Q: What does DFT (PBEsol) give for Ni substituting for Ru (site 4 of 6) in MoRu5 (P-6m2) (3.33% Ni)?
A: The density of states within about 0.4 eV of the Fermi energy is 0.907 states/eV per atom.

Task: estimate the N12-SX result for InGa2Al3P6 (C2).
Answer: theoretical Eg 2.47 eV

Task: estimate the DFT (r2SCAN) result for the (112̄0) surface of rhombohedral ordered In₀.₆Ga₀.₄P₀.₂Sb₀.₈ (R3m, rhombohedral) (8.8 Å film).
Answer: E_vac − E_CBM 3.90 eV

Task: estimate the MACE-MPA-0+D3(BJ) (machine-learned potential) result for germanium on the aluminum site (Ge_Al) (site 2 of 3) in triclinic ordered In₀.₂₅Al₀.₇₅P₀.₇₅As₀.₂₅ (P1, triclinic) (1 in 12).
Answer: substitutional energy 1.22 eV

Task: estimate the DFT (PBEsol) result for neutral antisite tin on the silicon sublattice (Sn_Si) (site 5 of 7) in orthorhombic Si₇GeSn₆ (Imm2, orthorhombic) (28-atom cell, from the pure elements).
Answer: defect formation energy 0.06 eV

Q: What does DFT (PBEsol) give for Sc3RuGa2Zn3 (P-62m)?
A: The volume is 16.9 Å³ per atom.

Q: What does MS-B86bl give for the (100) surface of Pb3SSeTe (C2/m) (19.5 Å film) (remark: doubtful: it includes the strain energy of another functional's geometry)?
A: The E_surf is 0.24 J m⁻².

Q: What does HISS give for tetragonal Ag₄YLa₅ (P4/mmm, tetragonal)?
A: The density of states within about 0.2 eV of the Fermi energy is 0.735 states/eV per atom.

Q: What does DFT (r2SCAN) give for tetragonal Ru₂TaTi₃ (P4/mmm, tetragonal)?
A: The a-axis lattice constant is 3.073 Å and the unit-cell edge length c is 9.792 Å.

Task: estimate the HSE06+D3(BJ) result for a neutral vacancy on the tellurium sublattice (V_Te) (site 8 of 8) in trigonal Pd₃Ti₂Te₈Se₂ (P3m1, trigonal) (45-atom cell).
Answer: density of states within about 0.4 eV of the Fermi energy 0.436 states/eV per atom

Task: estimate the DFT (PBEsol) result for the (101) surface of tetragonal Bi₂AuY (P4/nmm, tetragonal) (8.3 Å film).
Answer: WF 4.18 eV

Q: What does hybrid DFT (HSE06) give for neutral antisite titanium on the aluminum sublattice (Ti_Al) in orthorhombic Al₂Cu₄TiSc (Fddd, orthorhombic) (32-atom cell)?
A: The density of states within about 0.4 eV of the Fermi energy is 0.323 states/eV per atom.